Computed values

Experiment gives SnAlAgSe4 (tetragonal) a band gap of 1.85 eV. According to HSE06+D3, SnAlAgSe₄ (space group I-4) has a computed least direct gap of 2.16 eV, a computed band gap with spin-orbit coupling of 2.04 eV, a density of 5.27 g/cm³ and an energy above competing phases of 21 meV/atom.